Simulation summary

YSnF₇ (space group P2₁/c)
functional: DFT (r2SCAN)
d_NN(Sn–F): 1.96 Å
d_NN(Y–F): 2.17 Å